Q: What does r2SCAN+rVV10 give for monoclinic RbGaSe₂ (C2/c)?
A: The net magnetization is 0.00 μ_B/atom.

Task: estimate the r²SCAN result for hexagonal MgHfZr₂N₄ (P6₃/mmc).
Answer: shear modulus μ 155 GPa and Young modulus 378 GPa

Q: What does r²SCAN give for tetragonal NdThGeTaO₈ (I4̄)?
A: The density is 7.98 g/cm3 and the signed distance to the hull of all other phases (positive above) is 11 meV/atom.

Q: What does r²SCAN give for monoclinic TiTaS₄ (Cc)?
A: The volume per atom is 20.9 Å³ per atom.

Q: What does r²SCAN give for the (100) surface plane of orthorhombic NaTlSnO₄ (Pnma) (on: anion)?
A: The energy of adsorption E_ad of H bound to an anion is -0.64 eV.

Q: What does r2SCAN+rVV10 give for the (11-22) surface of LaIr3B2 (P6/mmm)?
A: The vacuum work function is 3.68 eV.

Q: What does r²SCAN give for cubic Cd₂Pt₂O₇ (Fd3̄m)?
A: The density is 9.34 g/cm3, the signed distance to the hull of all other phases (positive above) is 4 meV/atom, the cohesive energy is 3.90 eV per atom and the total density of states (TDOS) at E_F is 0.60 per eV per atom.

Q: What does r²SCAN give for cubic Sm₃Sb₅O₁₂ (I4̄3m)?
A: The K_0 is 67 GPa.

Q: What does r²SCAN give for orthorhombic ScTi₂NbN₄ (Cmmm)?
A: The formation energy from the elements is -1.81 eV per atom.

Q: What does r²SCAN give for orthorhombic AgAl₃AsPS₂ (Pmc2₁)?
A: The m*_e along the lightest axis is 0.27 m_e, the largest principal value of the conduction-band effective mass tensor is 3.39 m_e, the energy separation to the next conduction band at the CBM is 0.38 eV, the minimum interband spacing to the next-higher band over near-edge electron states is 0.14 eV, the absolute CBM offset between spin channels is 0.00 eV and the effective hole mass m_h* along the direction of smallest mass is 0.31 m_e.

Task: estimate the r²SCAN result for Gd2Hf2O7 (Fd-3m).
Answer: largest atomic magnetic moment 6.86 Bohr magnetons, net magnetization 0.00 T and min(E_non-FM) − E_FM -2 meV per magnetic atom

Task: estimate the RPBE result for the (201) surface of SrLaPt6P2 (P4mm).
Answer: E_ads(O) from RPBE 0.10 eV, energy of adsorption of CO (GGA-RPBE) -1.09 eV and RPBE-calculated ΔE_ads(O) − ΔE_ads(CO) 1.19 eV

Q: What does r²SCAN give for monoclinic Ag₂MgHfO₄ (P2/m)?
A: The formation energy from the elements is -2.21 eV per atom.

Task: estimate the r²SCAN result for trigonal Ti₂SnO₆ (P321).
Answer: net magnetization 0.00 μ_B/atom

Task: estimate the r2SCAN+rVV10 result for orthorhombic VSbO₂F₆ (Amm2).
Answer: net magnetization 0.00 μ_B/atom

Task: estimate the r²SCAN result for a neutral N vacancy in Nb3N5 (Cmcm) (N-rich).
Answer: E_f 1.74 eV